With DFT-LDA, we obtain for PdNiSb (F-43m) a density of states within about 0.2 eV of the Fermi energy of 0.613 states/eV per atom and an average Fermi velocity of 6.967 10⁵ m/s.
With r²SCAN, we obtain for PdSi2 (Pnnm) a density of states within about 0.2 eV of the Fermi energy of 0.293 states/eV per atom.
With DFT-LDA, we obtain for TiAg (Pmma) (+1.2% biaxial strain in the (010) plane) a density of states within about 0.2 eV of the Fermi energy of 1.550 states/eV per atom, an average Fermi velocity of 2.423 10⁵ m/s, a spin polarization P close to the Fermi level of -5.47 % and a highest spin moment of any atom of 0.159 μ_B.
Calculations on L12 Ni3In (+1% uniaxial strain parallel to [110]) with r²SCAN yield a density of states within about 0.2 eV of the Fermi energy of 0.691 states/eV per atom, an average Fermi velocity of 2.944 10⁵ m/s, a spin polarization P close to the Fermi level of -64.07 %, a highest spin moment of any atom of 0.363 μ_B, a strain energy of 0.781 meV atom⁻¹ and a stress along the uniaxial loading direction (positive for tension) of 1.944 GPa.
Calculations on TaNi2Si2 (I4/mmm) with BLYP yield a density of states within about 0.2 eV of the Fermi energy of 0.501 states/eV per atom.
With BEEF-vdW, we obtain for V5Ni (P2/m) (biaxial ε_∥ = +0.5%, (001) plane) a density of states within about 0.2 eV of the Fermi energy of 1.321 states/eV per atom, a strain energy of 0.476 meV atom⁻¹ and an average in-plane stress (σ_xx + σ_yy)/2 (tensile > 0) of 1.204 GPa.
Calculations on B2 PdCu (Pm-3m) with SCAN yield a density of states within about 0.2 eV of the Fermi energy of 0.884 states/eV per atom and an average Fermi velocity of 3.320 10⁵ m/s.
With r2SCAN+SOC, we obtain for La2PtCu (Amm2) a density of states within about 0.2 eV of the Fermi energy of 0.861 states/eV per atom.